DFT results

With PET-OMat-S (machine-learned potential), we obtain for the point defect Pb_Si in trigonal Zr6FeSi2 (P31m) (on 1 of 6 sublattice sites) a substitution energy E_sub of 1.51 eV.

With DFT-r2SCAN, we obtain for the point defect Si_Sn in tetragonal copper zinc tin sulfide (Cu2ZnSnS4) (I-4) (on 1 of 5 sublattice sites) a cell length a of 5.379 Å, a c lattice constant of 10.74 Å, an average nearest-neighbor distance at the 4-coordinate dopant site of 2.168 Å and a relative change in mean atomic volume of -1.976 %.